With DFT (PBEsol), we obtain for MgZnAl4O8 in F-43m a mixing energy relative to ZnAl2O4 and MgAl2O4 in the Fd-3m structure of -1.715 meV/atom.